Crystal	Symmetry	System	Method	Remark	Result
monoclinic Pb₂Sn₃SeTe₄	C2/m	-	optB88-vdW	doubtful: it includes the strain energy of another functional's geometry	energy of mixing ΔE_mix (reference states: Pb₅SeTe₄ and Sn₅SeTe₄, both in space group C2/m) 2.381 meV per atom
monoclinic HgPdTl₂Cl₆	C2/m	-	B3PW91	-	calculated direct gap Eg,dir 3.244 eV
tetragonal NbV₃	P4/mmm	-	HISS+SOC	-	calculated band gap Eg 0.00 eV
Rb2NaRhI4Br2	C2/m	at 4 GPa	HISS	-	calculated band gap Eg 2.15 eV
tetragonal NiIrCa₂O₆	I4/m	-	SevenNet-0 (machine-learned potential)	-	lowest optical-branch frequency at the BZ center (negative for an imaginary mode) -131.2 cm^-1
cubic W	Pm3̄n	-1.2% biaxial strain in the (110) plane	GFN1-xTB (tight binding)	-	lowest optical-branch frequency at the BZ center (negative for an imaginary mode) 35.50 cm^-1
KScIn2I5Cl	P1	-	HSE06	-	lowest optical-branch frequency at the BZ center (negative for an imaginary mode) 25.57 cm^-1
tetragonal CdLiCsSe₂	I4̄m2	on the lattice of CsLiCdS2	WC	-	calculated band gap Eg 1.77 eV
awaruite (FeNi₃)	-	-1.2% biaxial strain in the (001) plane	MACE-MPA-0 (machine-learned potential)	without LO-TO splitting	maximum zone-center phonon frequency (no LO-TO splitting) 280 cm^-1
LaRh2P2	I4/mmm	-	SCAN	-	heat of formation -1.17 eV atom⁻¹
tetragonal WSrO₄	-	-	PET-OMAD-S (machine-learned potential)	-	shear modulus (VRH average) 30.20 GPa; E_Hill 79.14 GPa; single-crystal elastic constant C11 116.5 GPa; single-crystal elastic constant C12 64.19 GPa; single-crystal elastic constant C13 42.61 GPa; single-crystal elastic constant C33 100.7 GPa
rhombohedral Sn₂NaRbCl₆	R3	on the lattice of KNaSn2Cl6	r2SCAN	without LO-TO splitting	maximum zone-center phonon frequency (no LO-TO splitting) 268 cm^-1